Simulation summary

HfTi2N (space group Cmmm), Cr-for-Ti substitution, 1 in 18 by HSE06 -> substitution energy 2.4 eV
CuMnBr6 (space group C2/m), Bi substituting for Cu, 1 in 4 by r2SCAN+rVV10 (remark: doubtful) -> substitution energy -1.7 eV
Sc5CCl8 (space group C2/m), N-for-Cl substitution (site 2 of 4), 1 in 16 by mBEEF (remark: doubtful: it includes the strain energy of another functional's geometry) -> substitution energy 1.2 eV
Cu2SiSe3 (space group Imm2), Cl-for-Se substitution (next to 3 Cu and 1 Si), 1 in 15 by r²SCAN -> substitution energy 0.4 eV
gamma′-Pt3Al, Ge-for-Al substitution, 1 in 8 by optB88-vdW -> substitution energy 1.8 eV
Sn2Si3 (space group I-4m2), Bi-for-Sn substitution (site 2 of 3), 1 in 12 by LDA (remark: doubtful: it includes the strain energy of another functional's geometry) -> substitution energy 1.0 eV
SrSi7P10 (space group P1), Se-for-P substitution (site 3 of 10), 1 in 20 by PBEsol -> substitution energy 0.5 eV
Bi5SbSe2Te7 (space group P1), I-for-Se substitution (next to 6 Bi), 1 in 4 by SCAN+rVV10 (remark: doubtful) -> substitution energy 0.3 eV
Ba2Au2SnAs (space group P-6m2), Ga substituting for As, 1 in 4 by PET-OMAD-S (machine-learned potential) -> substitution energy 0.8 eV
Ta4VMoC4 (space group P-1), W-for-Ta substitution (site 2 of 2), 1 in 12 by HSE06 (remark: doubtful: the cell isn't fully relaxed) -> substitution energy 1.2 eV
Mg3Cd2Zn3S8 (space group Pm), Sb-for-Mg substitution (site 3 of 3), 1 in 6 by LDA (remark: doubtful: it includes the strain energy of another functional's geometry) -> substitution energy 4.4 eV
Ga3AlN3As (space group Pm), Sn-for-Ga substitution (site 4 of 6), 1 in 12 by r²SCAN -> substitution energy 1.2 eV
A15 Mo3Sn (space group Pm-3n), Au-for-Mo substitution, 1 in 24 by HSE06 -> substitution energy 2.0 eV
face-centered cubic Au, substitutional W dopant, 1 in 27 by r²SCAN -> substitution energy 2.8 eV
Ba2HfOS3 (space group Immm), Br-for-S substitution (next to 1 Hf), 1 in 15 by HSE06 (remark: doubtful: it includes the strain energy of another functional's geometry) -> substitution energy 0.7 eV
B2 PdIn, Be-for-Pd substitution, 1 in 16 by TM (remark: doubtful: it includes the strain energy of another functional's geometry) -> substitution energy 2.3 eV
Zr2Al3 (space group Fdd2), Ti-for-Zr substitution, 1 in 12 by r2SCAN+rVV10 (remark: doubtful: it includes the strain energy of another functional's geometry) -> substitution energy 0.6 eV
CaMg3 (space group P6_3/mmc), Sr-for-Ca substitution, 1 in 12 by r2SCAN+SOC (remark: doubtful: it includes the strain energy of another functional's geometry) -> substitution energy 0.2 eV
ZrPS (space group C2/m), Te-for-S substitution, 1 in 10 by r²SCAN -> substitution energy 2.1 eV
HfSnS3Se (space group P-1), N-for-S substitution (site 1 of 3), 1 in 12 by MACE-MPA-0+D3(BJ) (machine-learned potential) -> substitution energy 2.5 eV
BaIr2In9 (space group P6/mmm), Co substituting for Ir, 1 in 4 by r²SCAN -> substitution energy 1.1 eV
AgInTe2 (space group I-42d), Lu substituting for In, 1 in 8 by PBEsol -> substitution energy -1.5 eV
CaIrNiP2 (space group I-4m2), Te substituting for P, 1 in 10 by PET-OMAD-S (machine-learned potential) -> substitution energy 1.4 eV
SrSb2 (space group P21/m), La substituting for Sr, 1 in 8 by r²SCAN (remark: doubtful: it includes the strain energy of another functional's geometry) -> substitution energy -0.3 eV